Calculated properties

With G0W0 from r²SCAN, we obtain for N2 Ta1 W1 [P-6m2, hexagonal] (start: r²SCAN) a hot-electron lifetime at 2 eV (G0W0) of 5.3 fs, a G₀W₀ IMFP for 2 eV electrons of 2.3 nm, a G0W0 quasiparticle lifetime of holes 2 eV below the Fermi level of 16.9 fs, an inelastic scattering length of holes at 2 eV in the G0W0 approximation of 6.1 nm and a G₀W₀ IMFP for 5 eV electrons of 0.8 nm.

With G0W0 from r²SCAN, we obtain for Ir2 Mg3 [I4/mmm, tetragonal] (start: r²SCAN) a hot-electron lifetime at 2 eV (G0W0) of 7.3 fs, a G₀W₀ IMFP for 2 eV electrons of 5.2 nm, a G0W0 quasiparticle lifetime of holes 2 eV below the Fermi level of 3.1 fs, an inelastic scattering length of holes at 2 eV in the G0W0 approximation of 0.9 nm and a G₀W₀ IMFP for 5 eV electrons of 1.9 nm.

With G0W0 from r²SCAN, we obtain for As3 Sn2 [R-3m, rhombohedral] a hot-electron lifetime at 2 eV (G0W0) of 7.9 fs, a G₀W₀ IMFP for 2 eV electrons of 8.8 nm, a G₀W₀ IMFP for 5 eV electrons of 2.2 nm, a G0W0 quasiparticle lifetime of holes 2 eV below the Fermi level of 10.7 fs and an inelastic scattering length of holes at 2 eV in the G0W0 approximation of 9.8 nm.

Calculations on Cu1 Zr1 [Pm-3m, cubic] with G0W0 from r²SCAN yield a hot-electron lifetime at 2 eV (G0W0) of 4.2 fs, a G₀W₀ IMFP for 2 eV electrons of 2.2 nm, a G₀W₀ IMFP for 5 eV electrons of 0.7 nm, a G0W0 quasiparticle lifetime of holes 2 eV below the Fermi level of 4.7 fs and an inelastic scattering length of holes at 2 eV in the G0W0 approximation of 2.1 nm.

Calculations on Ba1 Ca3 Na3 [P-6m2, hexagonal] (start: r²SCAN) with G0W0 from r²SCAN yield a hot-electron lifetime at 2 eV (G0W0) of 2.9 fs, a G₀W₀ IMFP for 2 eV electrons of 0.5 nm, a G0W0 quasiparticle lifetime of holes 2 eV below the Fermi level of 1.4 fs, an inelastic scattering length of holes at 2 eV in the G0W0 approximation of 0.8 nm and a G₀W₀ IMFP for 5 eV electrons of 0.2 nm.

With G0W0 from r²SCAN, we obtain for Al1 Cu5 Zn4 [P4/mmm, tetragonal] (start: r²SCAN) a hot-electron lifetime at 2 eV (G0W0) of 24.3 fs, a G₀W₀ IMFP for 2 eV electrons of 22.5 nm, a G0W0 quasiparticle lifetime of holes 2 eV below the Fermi level of 16.0 fs, an inelastic scattering length of holes at 2 eV in the G0W0 approximation of 9.1 nm and a G₀W₀ IMFP for 5 eV electrons of 5.2 nm.

Calculations on YSi2 [P6/mmm] with G0W0 from r²SCAN yield a hot-electron lifetime at 2 eV (G0W0) of 11.3 fs, a G₀W₀ IMFP for 2 eV electrons of 9.3 nm, a G₀W₀ IMFP for 5 eV electrons of 1.5 nm, a G0W0 quasiparticle lifetime of holes 2 eV below the Fermi level of 9.3 fs and an inelastic scattering length of holes at 2 eV in the G0W0 approximation of 5.7 nm.

Calculations on Cd3 In1 Mg3 [R3, rhombohedral] (start: r²SCAN) with G0W0 from r²SCAN yield a hot-electron lifetime at 2 eV (G0W0) of 10.9 fs, a G₀W₀ IMFP for 2 eV electrons of 12.2 nm, a G0W0 quasiparticle lifetime of holes 2 eV below the Fermi level of 7.6 fs, an inelastic scattering length of holes at 2 eV in the G0W0 approximation of 7.8 nm and a G₀W₀ IMFP for 5 eV electrons of 2.7 nm.